Simulation summary

CaSn$_{2}$As in P4/mmm | MACE-MPA-0 (machine-learned potential) | volume: 25.4 Å³ per atom
Pd$_{6}$Ge$_{2}$S in P$\bar{6}$2m | r2SCAN meta-GGA | formation energy: -0.39 eV per atom
CsCuF5 in Immm | vdW-DF | volume: 16.7 Å³ per atom
TaZrCN in R3m | r²SCAN+SOC | formation energy: -1.26 eV per atom